Calculated properties

According to MS0, a (110)-oriented GeO4Zr surface in I41/amd, No. 141 (11.9 Å film) has an ionization energy of 8.00 eV.
At the PBEsol level, a neutral Se monovacancy (V_Se) in LaSeSn in I4/mmm, No. 139 (30-atom cell) shows a density of states within about 0.4 eV of the Fermi level of 0.521 states/eV per atom.
At the LDA level, Br substituting for B (3-fold site) in Ta3B4 in Immm (1 in 20) shows a density of states within about 0.4 eV of the Fermi level of 0.353 states/eV per atom.
At the MS0 level, a (010)-oriented PdTa2 surface in Fmmm, No. 69 (12.8 Å film) (remark: doubtful: it includes the strain energy of another functional's geometry) shows a surface energy of 2.54 J/m².
According to r²SCAN+D4, a neutral Ga monovacancy (V_Ga) (site 1 of 2) in ordered In0.25Ga0.5Al0.25As in Pmm2, No. 25 (32-atom cell) (remark: doubtful) has a net spin moment of the cell of 0.032 μB and a largest spin moment on one atom of 0.008 μB.
According to r2SCAN, PtPd2Te3Se3 in P3m1 has a lattice constant a of 3.922 Å, a lattice constant c of 15.41 Å, a density of 8.314 g/cm³, a mean distance to the nearest neighbour of 2.615 Å and a shortest distance between two atoms of 2.586 Å.
At the PET-OMat-S (machine-learned potential) level, Fe2Ir in Cmcm, No. 63 (remark: not the ground state) shows a formation energy of 0.00 eV per atom.
At the BEEF-vdW level, Zr on the Mo site (Zr_Mo) in Al5Mo in R-3c, No. 167 (1 in 8) shows a substitution energy of 0.09 eV.